First-principles data

When Zr₄Zn₆AlSn₅ in Fmmm, #69 is calculated with DFT-r2SCAN (remark: doubtful), the E_mix (ref. Zr₂Zn₃Al₃ and Zr₂Zn₃Sn₃, both Pmmm) is -3.291 meV per atom.